DFT results

| formula | symmetry | case | functional | remark | result | measured |
|---|---|---|---|---|---|---|
| ZrGe | Cmcm | neutral Zr vacancy, 24-atom cell, Zr-rich | r2SCAN meta-GGA | - | formation energy E_f 2.72 eV | - |
| hafnium zirconium cobalt silicide Hf3Zr3Co4Si6 | Amm2, No. 38 | - | r2SCAN-L | - | N(E) within ~0.4 eV of E_F 0.735 states/eV per atom | - |
| intermetallic La3YIn4 | P4/mmm, No. 123 | neutral V_{Y}, 32-atom supercell | r2SCAN meta-GGA | - | mean radial shift ⟨Δr⟩ of the defect's first neighbours (negative if inward) -0.392 angstrom; largest displacement magnitude among host-lattice atoms 0.400 angstrom | - |
| FeCuSb2Te2 | Pmc2_1, No. 26 | - | LDA (VWN) | not the ground state | calculated band gap 0.00 eV | - |
| YScInAl | F-43m | - | DFT (PBEsol) | - | bulk modulus B 71 GPa | - |
| intermetallic URuSn | P-62m, No. 189 | - | DFT-LDA | doubtful: it includes the strain energy of another functional's geometry | E_form -0.13 eV per atom | - |
| intermetallic MoNi3(001) | Pmmn, No. 59 | 13.2 Å thick film | HSE06 hybrid DFT | - | N(E) within ~0.2 eV of E_F 0.436 states/eV per atom | - |
| GeBi2Te4 | R-3m | S substituting for Te (3-fold site), 1 in 16 | HSEsol | - | calculated largest gap near E_F 1.034 eV; calculated E_gap (HOMO-LUMO) 1.034 eV | undoped GeBi2Te4 (R-3m): band gap = 0.18 eV |
| MoVS3Te | P3m1, No. 156 | - | rVV10 | - | lattice constant a 3.314 angstrom; c-axis length 25.26 angstrom | - |
| NbW6CN6 | P3m1 | - | r2SCAN meta-GGA | - | E_form -0.36 eV per atom | - |
| Y6Ga2Al | P-62m | (10-10) surface, 20.2 Å film | r2SCAN meta-GGA | - | ⟨d_NN⟩ 2.993 angstrom; film thickness (nucleus to nucleus) 18.93 angstrom; shortest interatomic contact 2.873 angstrom | - |
| Zr3AlC2 MAX phase | P6_3/mmc, No. 194 | Hg_{Al}, sublattice concentration 1/6 | HSE06 hybrid DFT | - | substitution energy E_sub 0.36 eV | - |